1. InGa3Al2P6 (Pmm2): MACE-MPA-0+D3(BJ) (machine-learned potential) arithmetic mean of the Voigt and Reuss shear moduli 39.90 GPa, Hill Young's modulus E_H 104.0 GPa, Poisson's ratio ν_H in the Hill approximation 0.303, empirically estimated Vickers hardness 6.025 GPa
2. Ta3Mo3C4N2 (P2): PET-OMAD-S (machine-learned potential) arithmetic mean of the Voigt and Reuss shear moduli 203.1 GPa, Hill Young's modulus E_H 502.5 GPa, maximum zone-centre phonon frequency ω_max of the modelled cell 664.7 cm-1, ΔH_mix relative to TaMoN2 (Pmm2) and TaMoC2 (Pmm2) -82.3 meV atom⁻¹, Poisson's ratio ν_H in the Hill approximation 0.237, longitudinal sound velocity v_l (polycrystalline) 7.028 km/s
3. copper germanium sulfide (Imm2), Mn substituting for Ge (Mn_Ge), 1 of 5 replaced: r2SCAN+rVV10 (remark: doubtful: it includes the strain energy of another functional's geometry) energy of substitution -1.27 eV
4. Y2V2O7 (C2/m): r2SCAN unit cell dimension a 6.689 Å, length of lattice vector b 9.394 Å, lattice parameter c 5.130 Å
5. Cd3Zn3S4Te2 (Cm), neutral Cd vacancy defect (Vac_Cd) (site 3 of 3), 36 atoms/cell: r2SCAN computed widest gap in the density of states around E_F 1.311 eV, computed energy gap between occupied and unoccupied states 0.000 eV
6. Ti5P3 (P63/mcm), neutral P interstitial (P_i), 32 atoms/cell: r2SCAN displacement d_max of the most displaced host atom 0.087 Å
7. Zr4ZnGa (P4/mcc): HSE06 computed band gap 0.00 eV
8. Nb4GeC2Sb (P-6m2), neutral Nb vacancy (site 1 of 2), 32-atom cell: HSE06 DOS within ~0.4 eV of E_F 0.351 states/eV per atom
9. Y4HfZrAs5P (Cm): PBEsol atomic volume 21.8 Å³/atom
10. Ta3WMo2 (Cmmm), (100) surface plane, 6.9 Å thick: r2SCAN (remark: doubtful) DOS within ~0.2 eV of E_F 1.077 states/eV per atom
11. Zr6SiSb2 (P31m): PBEsol (remark: doubtful: the average over energy may be far from the value at the Fermi level itself, and can even change the other way) DOS within ~0.4 eV of E_F 0.621 states/eV per atom
12. Na5H4F (R-3m), neutral Na interstitial (Na_i), 30 atoms/cell: r2SCAN (remark: doubtful) total magnetic moment per cell 0.125 μB, highest spin magnetic moment among all atomic sites 0.007 μB